DFT results

| compound | symmetry | system | method | nearest-neighbor K-P distance (charge state +1) [angstrom] | potassium displacement from the lattice site in the +1 charge state [angstrom] | nearest-neighbor K-P distance (charge state 0) [angstrom] | potassium displacement from the lattice site in the 0 charge state [angstrom] | nearest-neighbor K-P distance (charge state -1) [angstrom] | potassium displacement from the lattice site in the -1 charge state [angstrom] |
|---|---|---|---|---|---|---|---|---|---|
| InAlP2 | P-4m2 | K on Al's site | DD-RSH-CAM | 2.96 | 0.68 | 2.86 | 0.77 | 2.82 | 0.61 |